Simulation summary

mTASK gives monoclinic Hf3ZrS2Se6 (space group Pm) a hole effective mass m_h* harmonically averaged over directions of 0.331 m₀.

LDA predicts that the (110) surface plane of orthorhombic CoGa2Al6 (space group Immm) (13.5 Å slab) has a D(E) averaged from about 0.2 eV below to about 0.2 eV above E_F of 0.242 states/eV per atom.

r²SCAN+D3(BJ) predicts that substitutional In on the Mg site (InMg) (next to 6 Mg and 8 Y) in tetragonal Mg3Y4Ga (space group P4/mmm) (site fraction 1/12) has a ΔE_sub of -1.33 eV.

HSE06 gives substitutional Zn on the Cd site (ZnCd) (site 2 of 4) in tetragonal Cd5Hg3Te8 (space group P-4) (site fraction 1/10) a theoretical largest energy gap near the Fermi level of 0.915 eV and a theoretical occupied-unoccupied gap of 0.915 eV.

r²SCAN predicts that substitutional Ru on the Co site (RuCo) in L21 Co2MnGa (site fraction 1/16) (remark: doubtful) has a D(E) averaged from about 0.4 eV below to about 0.4 eV above E_F of 0.715 states/eV per atom, a spin polarization near the Fermi level of 18.09 %, a total magnetization of the cell of 33.76 μB and a largest atomic spin magnetic moment of 3.019 μB.

SG4 predicts that orthorhombic tungsten diphosphide has a D(E) averaged from about 0.4 eV below to about 0.4 eV above E_F of 0.189 states/eV per atom.

r²SCAN predicts that tetragonal TaRuCu (space group I4mm) has a lattice parameter a of 3.235 Å and a length of lattice vector c of 8.297 Å.

BEEF-vdW predicts that monoclinic HfZrTiS3Se3 (space group Cm) (remark: doubtful: the gap is so narrow that the bands may be inverted) has a CBM effective mass of 0.74 m₀.